Computed values

low-density non-crystalline InGaZnO₄ (mass density 4.75 g/cm³), O atom (bonded to 1 Ga and 2 Zn; 2.83 Å from the defect) at interstitial H (charge -1; as a hydroxyl; nearest metals Zn at 2.5 Å, Zn at 2.5 Å, Zn at 3.2 Å, Ga at 3.6 Å and In at 3.6 Å)
functional: r2SCAN
remark: such values missed their lab check; a learned potential made the glass; metals trap two of the electrons, and in HSE06 such forms are almost never as stable as charge +1
C_Q(¹⁷O): -4.55 MHz
quadrupolar asymmetry parameter ηQ: 0.69